First-principles data

According to r²SCAN+rVV10, a surface Al atom (bonded to 9 Al, and to Cl of the adsorbate; 0.2 Å above the adsorbate-free surface's top heavy atom) beside the adsorbed product of the step AlCl3 → AlCl2* + Cl* on clean Al(111) (adsorbate coverage of 0.91 per nm²) (remark: the product may have lower forms) has a lower end of the Al–Al bond-length range of 2.80 Å, a maximum Al–Al bond length of 2.97 Å and a d(Al–Cl_ads) of 2.53 Å.
At the r²SCAN on HSE06 geometries level, a pair made of N-site F and N-site F in wurtzite GaN (charge +1, spin 1/2, about C1 symmetry, nucleus: Ga with 1 F at 1.88 Å, 2 N at 1.92 to 1.93 Å and 1 Ga at 2.51 Å, 3.19 Å from the atom with the most spin) (remark: this charge is never the stable one; the isotropic part lacks core polarization; in a test radical the isotropic part was over 25% off the all-electron value) shows a ⁶⁹Ga isotropic hyperfine coupling of 1111 MHz and an axial hyperfine coupling constant b of ⁶⁹Ga (with A∥ = a + 2b) of 47.0 MHz.
According to r²SCAN on r²SCAN+rVV10 geometries, a surface N atom (bonded to 2 Si, and to Si of the adsorbate; 0.2 Å below the adsorbate-free surface's top heavy atom) beside reacted SiH2I2 (split into H2ISi (on N and Si) and I (on Si)) on β-Si3N4 (0001) surface without adsorbates (adsorbate coverage of 0.67 per nm²) (remark: the surface is metastable, as it has a lower form; other products may be lower) has a net Bader charge of the nitrogen atom in the ground state of -2.30 e and a QTAIM charge of N in the presence of the core hole, including the hole's charge of -1.73 e.
At the r²SCAN+rVV10 level, a surface As atom (bonded to 3 Ga, and to C of the adsorbate; 0.4 Å below the adsorbate-free surface's top heavy atom) beside intact adsorbed hexafluoroacetylacetone (enol) on bare (110) face of GaAs (adsorbate coverage of 0.74 per nm²) shows a smallest bond length d(As–Ga) of 2.45 Å, a longest As–Ga bond length of 2.46 Å and a d(As–C_ads) of 2.05 Å.
According to r2SCAN meta-GGA, Ge-site Pt impurity at the 90-degree Shockley partial dislocation in Ge (space group Fd-3m, cubic) (Burgers vector 1/6⟨112⟩, line along ⟨110⟩, glide plane (111), core structure: glide set, with the single-period reconstruction, one defect per 16.1 Å of line) (remark: not checked against measurements) has a charge transition level ε(+1/0) in the bulk, relative to the VBM of 0.05 eV and a charge transition level ε(0/-1) in the bulk, relative to the VBM of 0.33 eV.
At the optB88-vdW on rev-vdW-DF2 geometries level, an ordered monolayer of C6H6O (R-OH → RO* + ½ H2, R = phenyl) on clean Ag(111) (molecular coverage 4.63 nm⁻², 2 per periodic cell) (remark: this kind of calculation missed its lab check; such changes were mostly too negative; noisy by about 0.05 eV) shows a work function difference (coated minus uncoated) of -0.12 eV.
At the r2SCAN meta-GGA level, Sc on Si's site next to a vacancy of C in 4H-SiC (space group P63mc) (in its lowest form at each charge) (remark: not checked against measurements) shows a lowest principal value of the force dipole tensor at defect charge q = +1, Fermi level at the top of the valence band (positive when it dilates the crystal) of 0.7 eV, an intermediate principal value of the elastic dipole tensor (positive = expansive) for charge state +1, Fermi level at the VBM of 8.0 eV and a P1 in the +1 charge state for EF = Ev (elastic dipole principal values ordered P1 ≥ P2 ≥ P3, positive for dilatation of the crystal) of 13.3 eV.
According to RPBE, a single W adatom on the Fe(100) surface (remark: the same calculation in r2SCAN+rVV10 missed its lab check on metal adatoms) has an E_ads (vs. isolated atom, negative = bound) of -5.475 eV.
At the DD-PBE0 on HSE06 geometries level, a pair made of an O interstitial and Ga-site In in beta-Ga2O3 (charge -1, spin 1/2, on the Ga site with 6 O at a mean 2.00 Å, about C1 symmetry, nucleus: Ga with 5 O at 1.85 to 2.10 Å, 2.1 Å from the atom with the most spin, mean of 2 alike) (remark: this charge is never the stable one) shows a ⁶⁹Ga quadrupolar coupling constant CQ of -23.6 MHz and a Voronoi atomic spin population ρ of -0.009 electrons.
At the r2SCAN meta-GGA level, an In atom (bonded to 5 O and 1 H; to 5 O without the defect; 1.98 Å from the defect) at an O vacancy with one H 4.1 Å away (charge +1; as H on metal; the missing O was bonded to 4 In; the metals nearest to the vacant site are In at 2.2 Å, In at 2.3 Å, In at 2.5 Å, In at 2.7 Å and Zn at 2.9 Å) in amorphous indium-zinc oxide (5:1 In:Zn) (remark: not checked against measurements; a learned potential made the glass; without the cell's charged background, about 0.2 eV higher per unit of positive charge; with the core hole its sign may differ) shows an In 1s XPS binding energy shift (initial-state approximation) referenced to the mean of all In sites in the defect-free film of 0.51 eV and a defect-induced initial-state shift in the In 1s binding energy of the same atom of 0.49 eV.
According to HSE06 on r²SCAN+rVV10 geometries, vacancy-compensated Al-doped rocksalt Zn0.67Mg0.33O (Al on 12.5% and vacancies on 6.25% of all cation sites) (zero stress, one Zn23Mg16Al6O48 special quasirandom structure (SQS)) (remark: not checked against measurements) has a highest occupied level relative to that of the wurtzite phase, aligned at the anions of 0.05 eV and a CBO with respect to the wurtzite phase (anion-aligned, positive if higher than in wurtzite) of 0.76 eV.
According to PBEsol on HSE06 geometries, Al-site Ir in α-Al2O3 (spin-1/2 center with charge +1 and roughly C3 symmetry) has a spin population summed over all Al atoms of 0.02 electrons, a spin population summed over all Ir atoms of 0.62 electrons and a spin population summed over all O atoms of 0.36 electrons.
According to HSE06 hybrid DFT, oxygen interstitial close to the amorphous HfO2/amorphous InGa3Zn2O8 interface (in amorphous HfO2, 3.1 Å away from interface 1, relaxed coordination 1 × Hf + 2 × O in charge state +2 and 4 × Hf in charge state -2) (remark: one site in one model; includes a wider rearrangement of the stack; the defect moves or rebonds away from this site; not converged with the cell's size; its depth differs with its charge; this method missed its lab check) has a U_eff (q = 0) of 0.53 eV and a U_eff (q = -1) of -0.37 eV.
According to transition-state theory on PBEsol with r²SCAN+rVV10's prefactor, a single Bi adatom on the Rh(100) surface (remark: the same calculation in r2SCAN+rVV10 missed its lab check on barriers) has a hop frequency per pathway in the easiest direction at 25 °C of 0.0011 s⁻¹, a hop frequency per pathway in the easiest direction at 100 °C of 1.2 s⁻¹, a hop frequency per pathway in the easiest direction at 250 °C of 3800 s⁻¹ and a hop frequency per pathway in the easiest direction at 400 °C of 330000 s⁻¹.
At the r²SCAN+rVV10//rev-vdW-DF2 level, the reaction Ni(tmeda)Cl2(g) + 4/7 N2O(g) → Ni(s) + 6/7 tmeda(g) + 2/7 HCN(g) + 4/7 CO(g) + 4/7 N2(g) + 2 HCl(g) (tmeda: tetramethylethylenediamine) (remark: this method missed its lab check, putting depositions too far uphill) shows a ΔE_elec of reaction of 1.61 eV, a Gibbs free energy of reaction at 200 °C and 1 bar partial pressure of each gas of -0.84 eV, a Gibbs free energy of reaction at 300 °C and 1 bar partial pressure of each gas of -1.28 eV and a Gibbs free energy of reaction at 400 °C and 1 bar partial pressure of each gas of -1.71 eV.
At the r2SCAN meta-GGA level, interstitial Cl in tantalum carbide (Ta2C) (space group P-3m1, trigonal) (alternative low-energy site, Cl kicks out a host C atom and occupies its site, coordinated by 6 Ta and 1 C, 0.22 Å from the nearest ideal C position, with host C displaced off-lattice) (remark: not checked against measurements; the lowest interstitial has a host atom off its site, which may take a high barrier to reach) shows a site energy relative to the r2SCAN minimum, Cl surrounded by 6 Ta with displaced host C, ZPE-uncorrected of 0.14 eV.
At the LAK on r²SCAN geometries level, Si3Ge (P-4m2) with Tl on 2.08% of the Si sites (7.5×10²⁰ cm⁻³) (ordered alloy, periodic array of neutral dopants, site beside 2 Si and 2 Ge, at the undoped r2SCAN lattice, site symmetry mm2, no spin-orbit coupling) (remark: the same calculation in HSE06 missed its lab check; another form is close in energy, and other methods may prefer it; the band is ill-defined at some k-points; the mass is rough, as the band is strongly mixed) shows a hole optical mass of 0.383 m_0 and a bare plasma energy of 1.65 eV.
At the G0W0@ωB97X-D3(BJ)//ωB97X-D3(BJ) level, gaseous 2-C5F8 (name: octafluoro-2-pentyne) (remark: not checked against measurements) shows a binding energy of occupied level 14 counted down from the HOMO, degenerate levels counted once of 24.7 eV, a binding energy of occupied level 15 counted down from the HOMO, degenerate levels counted once of 26.2 eV, a binding energy of occupied level 16 counted down from the HOMO, degenerate levels counted once of 27.2 eV, a binding energy of occupied level 17 counted down from the HOMO, degenerate levels counted once of 39.0 eV and a binding energy of occupied level 18 counted down from the HOMO, degenerate levels counted once of 40.4 eV.
At the RPBE ΔSCF on r²SCAN+rVV10 geometries level, an N atom (in NH2; bonded to 2 H, and to 3 Ti of the surface) of the adsorbed product of the step NH3 → NH2* + H* (NH3 dissociates at a bond to H) on clean Ti(0001) (adsorbate coverage of 0.84 per nm²) (remark: its lab check passed, but had no case like this; the product may have lower forms) shows a N 1s core-level binding energy (CLBE, Fermi-level reference, aligned to one measured peak) of 398.45 eV.
According to harmonic transition-state theory on RPBE//rev-vdW-DF2, the reaction MoBr3* → MoBr2* + Br* on Si-terminated Mo3Si(110) precovered with 17.7 Si per nm² (1.35 nm² cell) (remark: the surface itself rearranges; the search may have missed a lower arrangement of the layer) has a log10 of the backward rate constant in site⁻¹ s⁻¹ at 300 °C and unit coverages of 9.9.
According to ωB97M-V//r²SCAN+rVV10, the ligand transfer F* + SiCl4 → Cl* + SiFCl3, which hands Cl to a top Zr atom (originally bonded to 5 F and 3 O; already with 2 Cl in place of as many F) on fluorinated monoclinic ZrO2(-111), with 18.0 F per nm² (1.33 nm² cell) (remark: not checked against measurements; the starting surface has a lower form; the surface is metastable, as it has a lower form) has an adsorption energy of the unreacted molecule (negative = exothermic) of -0.54 eV, a net reaction energy including product desorption, relative to the separated reactants of 0.25 eV, a reaction energy to the adsorbed products, referenced to the separated reactants, excluding desorption of -0.15 eV and a desorption energy of the product molecule of 0.40 eV.
According to r2SCAN meta-GGA, an unsupported (101) film with a thickness of 3.09 nm, made of Os-Al compound Os2Al3 (space group I4/mmm, tetragonal) (atomic layers: 51, termination: Al on both faces, as-cut spacing to next Al layer: 0.59 Å, temperature: 300 K, transport direction: [010]) (remark: not checked against measurements; magnetic here, unlike the bulk, perhaps spuriously; functionals differ widely on its moments) has a ballistic-limit G/W of 17.6 G₀/nm, a Sharvin conductance per unit cross section GSh/A of 0.441 ×10¹⁵ S/m², a ballistic conductance per unit area normalised by its bulk value of 0.826, a relative conductivity σ/σ_bulk (constant-τ approximation, same τ for both) of 0.671 and a majority-spin fraction of the ballistic conductance of 53 %.
At the LAK on r²SCAN geometries level, an O atom (bonded to 4 In; 2.78 Å from the defect) at an O vacancy with one H 2.6 Å away (charge -1; as H on metal; the missing O was bonded to 4 In; the metals nearest to the vacant site are In at 1.8 Å, In at 2.1 Å, In at 2.3 Å, In at 3.0 Å and In at 3.9 Å) in glassy In2O3 (remark: such values missed their lab check; a learned potential made the glass; it may ionize in a larger cell; metals trap two of the electrons, and in HSE06 such forms are almost never as stable as charge +1) shows a ¹⁷O C_Q of 2.97 MHz.
According to optB88-vdW//rev-vdW-DF2, the reaction MoF5(g) + 17/12 Si3H8(g) → MoSi2(s) + 1/4 SiF4(g) + 2 SiF2(g) + 17/3 H2(g) (remark: this method missed its lab check, putting depositions too far uphill) has a ΔE_elec of reaction of -4.35 eV, a Gibbs free energy of reaction at 200 °C and 1 bar partial pressure of each gas of -7.36 eV, a Gibbs free energy of reaction at 300 °C and 1 bar partial pressure of each gas of -7.92 eV and a Gibbs free energy of reaction at 400 °C and 1 bar partial pressure of each gas of -8.49 eV.
According to HSE06 hybrid DFT, a pair made of N-site C and N-site C in sinoite (N2OSi2) (charge 0, spin 1, about C1 symmetry, nucleus: Si with 1 O at 1.62 Å, 1 N at 1.72 Å and 2 C at 1.81 to 1.82 Å, 1.82 Å from the atom with the most spin) (remark: the isotropic part lacks core polarization) has an isotropic hyperfine constant a(²⁹Si) of 31.5 MHz and an axial spin-dipolar term b of the ²⁹Si A-tensor (A∥ = a_iso + 2b) of -1.10 MHz.
At the harmonic transition-state theory on r²SCAN+rVV10//rev-vdW-DF2 level, the reaction TiCpCl3* + SiCl3* → TiCpCl2* + SiCl4* on Si-terminated C49-TiSi2(021) (axes a < c < b) (remark: the same calculation in rev-vdW-DF2 missed its lab check on barriers; an adsorbed state has a lower form, perhaps behind a barrier; a lower path, on which other bonds change too, may exist) shows a lg(kf/s⁻¹) at 200 °C, site-normalised, unit coverages of -8.6, a lg(kf/s⁻¹) at 300 °C, site-normalised, unit coverages of -5.0 and a lg(kf/s⁻¹) at 400 °C, site-normalised, unit coverages of -2.5.
According to r2SCAN meta-GGA, In-site C in zinc-blende InP (space group F-43m, cubic) (charge state -1, C relaxed off-center) (remark: rough, as its electronic state depends on the k-points) has an off-centre shift of carbon relative to the lattice site of 0.90 Å.
According to r2SCAN meta-GGA, a Zn atom (bonded to 5 O at 1.94 to 2.33 Å) in amorphous In-Ga-Zn oxide (In:Ga:Zn = 5:1:6) (defect-free, quenched sample 5) (remark: such values missed their lab check; a learned potential made the glass) has a ⁶⁷Zn quadrupolar coupling constant C_Q of -23.0 MHz and an electric field gradient asymmetry parameter of 0.61.
At the DFT-LDA level, tetragonal P42/nmc ZrO2 with Ca and Ta substituting 6.25% and 12.5% of the cations, respectively (zero stress, one Zr26Ta4Ca2O64 special quasirandom structure (SQS)) (remark: the same calculation in r2SCAN+rVV10 missed its lab check; the cell is held, and may deform if free; linear only in small fields; functionals disagree widely) shows a ⟨ε^S⟩, static relative permittivity of 42.2, a minimum principal value of the static relative permittivity tensor at fixed strain of 24.3, an intermediate principal component of the static permittivity tensor (clamped) of 47.0 and a highest principal static relative permittivity at constant strain of 55.4.
According to r2SCAN meta-GGA, Ti substituting for Sc at the coincidence interface of Al3Sc(111) with Ti(0001) (1 solute per 0.87 nm², 1:4 surface unit cell match, twist angle 0°, Ti strain -1.6% and -1.6%) (remark: this method missed its lab check; an idealized interface, with no sites tried inside the Ti; the conductor would break within itself first) has a ΔW_sep per solute atom (Rice-Wang), solute on the Al3Sc fracture surface, negative for embrittlement of 0.11 eV and a W_sep(segregated) − W_sep(clean) per unit area, solute on the Al3Sc fracture surface of 0.02 J/m².
According to HSE06 ΔSCF on r²SCAN geometries, a Ga atom (neighbours O at 1.83, 1.83, 1.87 and 1.90 Å; nearest metal Ga at 3.10 Å) in a-In–Ga–Zn–O with cation ratio In:Ga:Zn = 1:2:1 (pristine, quenched model 5) (remark: not checked against measurements; a learned potential made the glass) has a Ga 2p core-level shift (CLS) from the mean Ga binding energy in the pristine film of 0.20 eV.
According to r2SCAN meta-GGA, a pair made of an Al vacancy and Al-site Ca in wurtzite AlN (space group P63mc, hexagonal) (total spin moment of 2 μB in the +2 charge state and 1 μB in the +1 charge state) (remark: the same atoms are lower as another defect; such barriers missed their lab check, and real ones can be far lower) has an Eb,p (classical, CC diagram, q = +1 before capture) of 0.08 eV and a nonradiative hole capture barrier in the Marcus approximation, charge state +1 before capture of 0.08 eV.